Computed values

- indium zinc oxide (amorphous, 2 In per 1 Zn), O atom (bonded to 3 In and 1 Zn; 3.27 Å from the defect) at interstitial H (charge +1; as a hydroxyl; nearest metals In at 2.7 Å, In at 2.8 Å, Zn at 2.8 Å, In at 2.9 Å and In at 3.1 Å): r²SCAN (remark: such values missed their lab check; a learned potential made the glass) ¹⁷O quadrupolar coupling constant C_Q -0.79 MHz, quadrupolar asymmetry parameter η_Q 0.18
- indium zinc oxide (amorphous, 5 In per 1 Zn), O atom (bonded to 3 In; 3.52 Å from the defect) at an O vacancy holding two H (charge +2; as one H on metal and a hydroxyl; the missing O was bonded to 3 In; nearest metals In at 2.0 Å, In at 2.1 Å, In at 2.3 Å, Zn at 3.4 Å and In at 3.6 Å): HSE06 on r2SCAN geometries (remark: such values missed their lab check; a learned potential made the glass) ¹⁷O quadrupolar coupling constant C_Q 3.96 MHz
- indium gallium oxide (amorphous, 2 In per 1 Ga), O atom (bonded to 3 In and 1 Ga; 2.61 Å from the defect) at interstitial H (charge -1; as a hydroxyl; nearest metals Ga at 2.5 Å, In at 2.5 Å, In at 2.9 Å, In at 2.9 Å and Ga at 2.9 Å): HSE06 on r2SCAN geometries (remark: such values missed their lab check; a learned potential made the glass; metals trap two of the electrons, and in HSE06 such forms are almost never as stable as charge +1; includes a lasting rearrangement of the glass) ¹⁷O quadrupolar coupling constant C_Q -2.21 MHz
- amorphous mixed oxide of indium, gallium and zinc in the atomic proportions 3:2:1, O atom (bonded to 2 Ga and 1 Zn; 3.32 Å from the defect) at interstitial H (charge +1; as a hydroxyl; nearest metals Ga at 2.4 Å, Ga at 2.6 Å, Ga at 2.6 Å, In at 2.6 Å and In at 2.9 Å): r²SCAN (remark: such values missed their lab check; a learned potential made the glass; the sign means little, as η is near 1) ¹⁷O quadrupolar coupling constant C_Q 4.85 MHz, quadrupolar asymmetry parameter η_Q 0.97
- amorphous mixed oxide of indium, gallium and zinc in the atomic proportions 2:1:3, O atom (bonded to 1 In, 1 Ga and 2 Zn; 2.81 Å from the defect) at an O vacancy (charge +2; the missing O was bonded to 2 In and 1 Zn; nearest metals In at 2.3 Å, In at 2.5 Å, Zn at 2.8 Å, Ga at 2.9 Å and Ga at 3.0 Å): r²SCAN (remark: such values missed their lab check; a learned potential made the glass) ¹⁷O quadrupolar coupling constant C_Q -2.74 MHz, quadrupolar asymmetry parameter η_Q 0.49
- gallium zinc oxide (amorphous, 5 Ga per 1 Zn), O atom (bonded to 3 Ga and 1 Zn; 2.68 Å from the defect) at interstitial H (charge -1; as H on metal; nearest metals Ga at 1.6 Å, Ga at 1.7 Å, Ga at 2.8 Å, Ga at 3.0 Å and Ga at 3.1 Å): r²SCAN (remark: such values missed their lab check; a learned potential made the glass; usually not the lowest form at this charge) ¹⁷O quadrupolar coupling constant C_Q -2.36 MHz, quadrupolar asymmetry parameter η_Q 0.82
- amorphous mixed oxide of indium, gallium and zinc in the atomic proportions 5:1:6, O atom (bonded to 1 Ga and 3 Zn; 2.97 Å from the defect) at an O vacancy (charge +2; the missing O was bonded to 2 In and 1 Ga; nearest metals Ga at 1.8 Å, In at 2.4 Å, In at 2.6 Å, Zn at 3.2 Å and In at 3.5 Å): HSE06 on r2SCAN geometries (remark: such values missed their lab check; a learned potential made the glass; the sign means little, as η is near 1) ¹⁷O quadrupolar coupling constant C_Q -2.77 MHz
- gallium zinc oxide (amorphous, 1 Ga per 5 Zn), O atom (bonded to 1 Ga and 3 Zn at 1.93 to 2.07 Å), pristine structure from quench run 6: HSE06 on r2SCAN geometries (remark: such values missed their lab check; a learned potential made the glass) ¹⁷O quadrupolar coupling constant C_Q 2.52 MHz
- gallium zinc oxide (amorphous, 1 Ga per 1 Zn), O atom (bonded to 1 Ga and 3 Zn; 3.64 Å from the defect) at interstitial H (charge -1; as a hydroxyl; nearest metals Zn at 2.4 Å, Zn at 2.4 Å, Zn at 2.6 Å, Zn at 2.7 Å and Zn at 3.2 Å): r²SCAN (remark: such values missed their lab check; a learned potential made the glass; metals trap two of the electrons; includes a lasting rearrangement of the glass; the sign means little, as η is near 1) ¹⁷O quadrupolar coupling constant C_Q 2.41 MHz, quadrupolar asymmetry parameter η_Q 0.92
- amorphous mixed oxide of indium, gallium and zinc in the atomic proportions 1:3:2, O atom (neighbours Ga at 1.84 Å (which has 3 O), Ga at 1.89 Å (4 O), Zn at 2.01 Å (4 O); 1.87 Å from the defect) at an O vacancy with one H 3.8 Å away (charge -1; as H on metal; the missing O was bonded to 3 Ga; the metals nearest to the vacant site are Ga at 1.4 Å, In at 2.1 Å, Zn at 2.4 Å, Ga at 3.3 Å and Ga at 3.4 Å): HSE06 on r2SCAN geometries (remark: such values missed their lab check; a learned potential made the glass; metals trap two of the electrons, and in HSE06 such forms are almost never as stable as charge +1; the sign means little, as η is near 1) ¹⁷O quadrupolar coupling constant C_Q 4.43 MHz, quadrupolar asymmetry parameter η_Q 0.94
- gallium zinc oxide (amorphous, 2 Ga per 1 Zn), O atom (bonded to 2 Ga and 1 Zn; 2.80 Å from the defect) at an O vacancy holding two H (charge +2; as one H on metal and a hydroxyl; the missing O was bonded to 2 Ga and 1 Zn; nearest metals Ga at 1.8 Å, Ga at 1.9 Å, Zn at 3.2 Å, Ga at 3.4 Å and Ga at 3.5 Å): HSE06 on r2SCAN geometries (remark: such values missed their lab check; a learned potential made the glass) ¹⁷O quadrupolar coupling constant C_Q 4.25 MHz
- amorphous In-Ga oxide (In:Ga = 3:1), O atom (bonded to 3 In and 1 Ga; 3.27 Å from the defect) at an O vacancy holding two H (charge 0; as two H on metals; the missing O was bonded to 3 In and 1 Ga; nearest metals Ga at 2.1 Å, In at 2.2 Å, In at 2.2 Å, In at 2.3 Å and In at 3.6 Å): LAK on r2SCAN geometries (remark: such values missed their lab check; a learned potential made the glass) ¹⁷O quadrupolar coupling constant C_Q -2.38 MHz
- indium gallium oxide (amorphous, 1 In per 2 Ga), O atom (bonded to 3 Ga at 1.84 to 1.93 Å), pristine structure from quench run 7: r²SCAN (remark: such values missed their lab check; a learned potential made the glass) ¹⁷O quadrupolar coupling constant C_Q 6.66 MHz, quadrupolar asymmetry parameter η_Q 0.38
- indium zinc oxide (amorphous, 1 In per 3 Zn), O atom (bonded to 4 Zn; 3.05 Å from the defect) at an O vacancy (charge 0; the missing O was bonded to 1 In and 3 Zn; nearest metals Zn at 1.6 Å, Zn at 1.8 Å, Zn at 1.8 Å, In at 2.6 Å and Zn at 3.1 Å): LAK on r2SCAN geometries (remark: such values missed their lab check; a learned potential made the glass) ¹⁷O quadrupolar coupling constant C_Q -2.10 MHz
- amorphous mixed oxide of indium, gallium and zinc in the atomic proportions 1:4:1, O atom (of a hydroxyl; neighbours Ga at 1.91 Å (which has 5 O), Ga at 1.95 Å (5 O); H at 0.980 Å; 0.98 Å from the defect) at interstitial H (charge -1; as a hydroxyl; nearest metals Ga at 2.4 Å, Ga at 2.6 Å, Zn at 2.7 Å, Ga at 2.8 Å and In at 3.0 Å): LAK on r2SCAN geometries (remark: such values missed their lab check; a learned potential made the glass; it may ionize in a larger cell; metals trap two of the electrons, and in HSE06 such forms are almost never as stable as charge +1) ¹⁷O quadrupolar coupling constant C_Q 7.22 MHz, quadrupolar asymmetry parameter η_Q 0.68
- amorphous In-Ga-Zn oxide (In:Ga:Zn = 3:1:1), O atom (bonded to 3 In and 1 Zn; to 2 In and 2 Zn without the defect; 2.54 Å from the defect) at an O vacancy (charge +2; the missing O was bonded to 4 In; nearest metals In at 2.2 Å, In at 2.4 Å, In at 2.5 Å, In at 2.8 Å and Zn at 3.3 Å): LAK on r2SCAN geometries (remark: such values missed their lab check; a learned potential made the glass; includes a lasting rearrangement of the glass; the sign means little, as η is near 1) ¹⁷O quadrupolar coupling constant C_Q 1.46 MHz
- amorphous mixed oxide of indium, gallium and zinc in the atomic proportions 1:1:2, O atom (bonded to 3 Zn; to 1 In and 3 Zn without the defect; 3.46 Å from the defect) at an O vacancy (charge +2; the missing O was bonded to 1 Ga and 3 Zn; nearest metals Zn at 2.2 Å, Zn at 2.3 Å, Zn at 2.3 Å, Ga at 2.7 Å and Zn at 3.2 Å): LAK on r2SCAN geometries (remark: such values missed their lab check; a learned potential made the glass) ¹⁷O quadrupolar coupling constant C_Q 1.67 MHz
- amorphous mixed oxide of indium, gallium and zinc in the atomic proportions 2:1:2, O atom (bonded to 2 In and 2 Zn at 2.02 to 2.56 Å), pristine structure from quench run 6: r²SCAN (remark: such values missed their lab check; a learned potential made the glass) ¹⁷O quadrupolar coupling constant C_Q 4.01 MHz, quadrupolar asymmetry parameter η_Q 0.81
- amorphous mixed oxide of indium, gallium and zinc in the atomic proportions 2:1:1, O atom (bonded to 4 In; 3.11 Å from the defect) at an O vacancy with one H 2.6 Å away (charge -1; as H on metal; the missing O was bonded to 3 In; the metals nearest to the vacant site are In at 1.7 Å, In at 1.8 Å, In at 2.3 Å, In at 3.1 Å and Ga at 3.4 Å): LAK on r2SCAN geometries (remark: such values missed their lab check; a learned potential made the glass; it may ionize in a larger cell; metals trap two of the electrons, and in HSE06 such forms are almost never as stable as charge +1) ¹⁷O quadrupolar coupling constant C_Q 2.53 MHz
- indium gallium oxide (amorphous, 1 In per 5 Ga), O atom (bonded to 1 In and 2 Ga; 3.24 Å from the defect) at an O vacancy holding two H (charge 0; as two H on metals; the missing O was bonded to 3 Ga; nearest metals Ga at 1.9 Å, Ga at 1.9 Å, Ga at 2.1 Å, Ga at 3.1 Å and Ga at 3.6 Å): LAK on r2SCAN geometries (remark: such values missed their lab check; a learned potential made the glass) ¹⁷O quadrupolar coupling constant C_Q 5.01 MHz
- amorphous In-Ga-Zn oxide (In:Ga:Zn = 1:1:4), O atom (bonded to 2 Ga and 1 Zn; 3.82 Å from the defect) at an O vacancy with one H 4.2 Å away (charge -1; as H on metal; the missing O was bonded to 1 In and 3 Zn; the metals nearest to the vacant site are Ga at 1.5 Å, In at 1.8 Å, Zn at 2.5 Å, Zn at 2.6 Å and Zn at 3.3 Å): LAK on r2SCAN geometries (remark: such values missed their lab check; a learned potential made the glass; metals trap two of the electrons, and in HSE06 such forms are almost never as stable as charge +1) ¹⁷O quadrupolar coupling constant C_Q 4.95 MHz
- amorphous In-Ga-Zn oxide (In:Ga:Zn = 10:1:1), O atom (bonded to 3 In; 3.06 Å from the defect) at interstitial H (charge -1; as a hydroxyl; nearest metals In at 2.7 Å, In at 2.8 Å, In at 2.8 Å, In at 3.0 Å and In at 3.0 Å): r²SCAN (remark: such values missed their lab check; a learned potential made the glass; metals trap two of the electrons, and in HSE06 such forms are almost never as stable as charge +1; includes a lasting rearrangement of the glass) ¹⁷O quadrupolar coupling constant C_Q 4.86 MHz, quadrupolar asymmetry parameter η_Q 0.02
- amorphous mixed oxide of indium, gallium and zinc in the atomic proportions 4:2:3, O atom (neighbours Ga at 1.93 Å (which has 5 O), In at 2.12 Å (6 O), In at 2.27 Å (5 O), Zn at 2.31 Å (4 O); 2.5 Å from the defect) at an O vacancy with one H 2.8 Å away (charge -1; as H on metal; the missing O was bonded to 3 In; the metals nearest to the vacant site are In at 1.9 Å, In at 2.0 Å, In at 2.5 Å, In at 3.1 Å and In at 3.2 Å): LAK on r2SCAN geometries (remark: such values missed their lab check; a learned potential made the glass; metals trap two of the electrons, and in HSE06 such forms are almost never as stable as charge +1; the sign means little, as η is near 1) ¹⁷O quadrupolar coupling constant C_Q -2.25 MHz, quadrupolar asymmetry parameter η_Q 0.92
- low-density a-InGaZnO4 (ρ = 5.53 g/cm³), O atom (bonded to 1 Ga and 2 Zn; 2.67 Å from the defect) at an O vacancy with one H 2.7 Å away (charge -1; as H on metal; the missing O was bonded to 2 In and 1 Zn; the metals nearest to the vacant site are Zn at 1.7 Å, In at 1.7 Å, In at 2.3 Å, Zn at 3.2 Å and In at 3.3 Å): LAK on r2SCAN geometries (remark: such values missed their lab check; a learned potential made the glass; metals trap two of the electrons, and in HSE06 such forms are almost never as stable as charge +1) ¹⁷O quadrupolar coupling constant C_Q 4.77 MHz